Within r²SCAN, Na diffusing by the vacancy mechanism in Ti$_{2}$AlN (P6$_{3}$/mmc) (on Al's site, paired with a vacancy of Al) is found to have a m_Na, lowest-energy state of 0.01 μB, a relaxation volume Ω$_{rel}$ of the lowest-energy state of 7.9 Å^3, a d$_{min}$(Na-Ti) in the lowest-energy configuration of 2.83 Å and a d$_{min}$(Na-Al) in the lowest-energy configuration of 2.95 Å.